## lanthanum iron silicide LaFeSi2 (#63), (100) surface plane, 6.2 Å film
DFT-r2SCAN results
E_surf: 1.3 J/m²